Computed values

DFT-PBEsol run on NaBi (P4/mmm), (110) surface, 7.2 Å film finished: average nearest-neighbour interatomic distance = 3.361 angstrom, slab thickness d between the centres of the outermost atoms = 5.495 angstrom, minimum interatomic distance = 3.320 angstrom
DFT-PBEsol run on Fe2PtNi (Pmmm), (110) surface, 4.2 Å film finished: average nearest-neighbour interatomic distance = 2.444 angstrom
DFT-PBEsol run on NbZrN₂ (112̄0) (P6̄m2), 4.6 Å film finished: average nearest-neighbour interatomic distance = 2.035 angstrom, slab thickness d between the centres of the outermost atoms = 2.972 angstrom, minimum interatomic distance = 1.973 angstrom
DFT-PBEsol run on LiC (010) (Immm), 4.8 Å film finished: average nearest-neighbour interatomic distance = 1.683 angstrom, slab thickness d between the centres of the outermost atoms = 3.141 angstrom, minimum interatomic distance = 1.259 angstrom
DFT-PBE run on MnP-type NiSi (010), 8.4 Å film finished: average nearest-neighbour interatomic distance = 2.267 angstrom, slab thickness d between the centres of the outermost atoms = 6.574 angstrom, minimum interatomic distance = 2.246 angstrom
DFT-PBEsol run on hcp Cd (0001), 16.9 Å film finished: average nearest-neighbour interatomic distance = 2.939 angstrom, slab thickness d between the centres of the outermost atoms = 14.04 angstrom, minimum interatomic distance = 2.939 angstrom
DFT-PBE run on PtNi (101̄0) (R3̄m), 6.3 Å film finished: average nearest-neighbour interatomic distance = 2.506 angstrom, slab thickness d between the centres of the outermost atoms = 4.869 angstrom, minimum interatomic distance = 2.438 angstrom
DFT-PBEsol run on Li3Sb (Fm-3m), (110) surface, 4.6 Å film finished: average nearest-neighbour interatomic distance = 2.641 angstrom, slab thickness d between the centres of the outermost atoms = 2.585 angstrom, minimum interatomic distance = 2.606 angstrom
DFT-PBEsol run on MoTaN₂ (112̄0) (P3m1), 4.6 Å film finished: average nearest-neighbour interatomic distance = 1.986 angstrom, slab thickness d between the centres of the outermost atoms = 3.404 angstrom, minimum interatomic distance = 1.947 angstrom
DFT-PBEsol run on Hf₃C₂N (001) (I4/mmm), 20.6 Å film finished: average nearest-neighbour interatomic distance = 2.239 angstrom, slab thickness d between the centres of the outermost atoms = 18.23 angstrom, minimum interatomic distance = 2.142 angstrom
DFT-PBEsol run on CrSi2-type TaGe₂ (0001), 11.2 Å film (remark: doubtful: the cell's symmetry or starting geometry may have kept it from a lower structure) finished: average nearest-neighbour interatomic distance = 2.603 angstrom, minimum interatomic distance = 2.551 angstrom
DFT-r2SCAN run on K2PtCl6-type Rb₂TeCl₆ (111), 18.3 Å film finished: average nearest-neighbour interatomic distance = 2.771 angstrom, slab thickness d between the centres of the outermost atoms = 14.81 angstrom, minimum interatomic distance = 2.535 angstrom